DFT results

Crystal, Symmetry, Case, Theory, Lowest optical phonon at the zone centre (negative if imaginary) [cm⁻¹], Mean lattice thermal conductivity at 300 K [W/(m K)], Lattice thermal conductivity across the c axis at 300 K [W/(m K)], Lattice thermal conductivity along the c axis at 300 K [W/(m K)], Mean lattice thermal conductivity at 300 K with a single isotope of each element [W/(m K)]
barium aluminum tantalate, Fm-3m, uniaxial [001] strain of +1%, DFT (PBEsol), 132.6, 8.419, 8.583, 8.091, 8.449